{"formula": "ScN (scandium nitride)", "sg": "P6₃/mmc", "xc": "SevenNet-l3i5 (machine-learned potential)", "energy relative to the rock-salt phase [meV/atom]": 313.1}
{"formula": "Ag₃SeS₂", "sg": "P4/mmm", "xc": "LDA", "electronic density of states near the Fermi level (within about 0.2 eV) [states/eV per atom]": 0.614}
{"formula": "ZrSnO₄ (zirconium tin oxide)", "sg": "Cmmm", "xc": "GGA-PBE", "electron effective mass m* [m₀]": 0.33}
{"formula": "ordered Hf₀.₅Zr₀.₅O₂", "sg": "P2₁", "case": "(001) plane strained biaxially by -2.4%", "xc": "PBE0@PBE", "calculated smallest direct gap [eV]": 6.547}